1. VOF2 (P21/c): r2SCAN+U electron DOS effective mass 7.2 m₀, effective density of states in the conduction band at 300 K 4.9e+20 cm⁻³, gap to the next-higher conduction band in the same spin channel 0.02 eV, hole effective mass 16 m₀, density-of-states mass m_d* for holes 28 m₀, effective density of states in the valence band at 300 K 3.8e+21 cm⁻³
2. C17H20O2 (P-1): r2SCAN+rVV10 electron DOS effective mass 10 m₀, effective density of states in the conduction band at 300 K 8.5e+20 cm⁻³, energy of the next conduction band above the lowest one 0.16 eV, hole effective mass 5.5 m₀, density-of-states mass m_d* for holes 6.4 m₀, effective density of states in the valence band at 300 K 4.1e+20 cm⁻³
3. LaRhTiO6 (C2): r²SCAN electron DOS effective mass 9.3 m₀, effective density of states in the conduction band at 300 K 7.2e+20 cm⁻³, gap to the next-higher conduction band in the same spin channel 0.00 eV, exchange splitting between the conduction band minima of the two spin channels 1.92 eV, hole effective mass 6.4 m₀, density-of-states mass m_d* for holes 7.0 m₀
4. Ba2Zn2P3 (C2/m): r2SCAN+rVV10 electron DOS effective mass 1.0 m₀, effective density of states in the conduction band at 300 K 2.5e+19 cm⁻³, energy of the next conduction band above the lowest one 0.18 eV, hole effective mass 0.56 m₀, density-of-states mass m_d* for holes 1.5 m₀, effective density of states in the valence band at 300 K 4.5e+19 cm⁻³
5. ordered SiTe0.5Se1.5 (Cm): r2SCAN+rVV10 electron DOS effective mass 0.66 m₀, effective density of states in the conduction band at 300 K 1.3e+19 cm⁻³, energy of the next conduction band above the lowest one 1.57 eV, hole effective mass 1.5 m₀, density-of-states mass m_d* for holes 2.5 m₀, effective density of states in the valence band at 300 K 9.7e+19 cm⁻³
6. Rb2GeOSeS (C2/m): r2SCAN+rVV10 electron DOS effective mass 0.41 m₀, effective density of states in the conduction band at 300 K 6.7e+18 cm⁻³, energy of the next conduction band above the lowest one 1.44 eV, hole effective mass 3.6 m₀, density-of-states mass m_d* for holes 4.8 m₀, effective density of states in the valence band at 300 K 2.7e+20 cm⁻³
7. Fr2SnO3 (Cmcm): r²SCAN electron DOS effective mass 0.30 m₀, effective density of states in the conduction band at 300 K 4.1e+18 cm⁻³, energy of the next conduction band above the lowest one 1.96 eV, hole effective mass 6.5 m₀, density-of-states mass m_d* for holes 7.6 m₀, effective density of states in the valence band at 300 K 5.2e+20 cm⁻³
8. Cs2ThBr5Cl (I4mm): r2SCAN+rVV10 electron DOS effective mass 18 m₀, effective density of states in the conduction band at 300 K 2e+21 cm⁻³, energy of the next conduction band above the lowest one 0.18 eV, hole effective mass 1.9 m₀, density-of-states mass m_d* for holes 3.9 m₀, effective density of states in the valence band at 300 K 1.9e+20 cm⁻³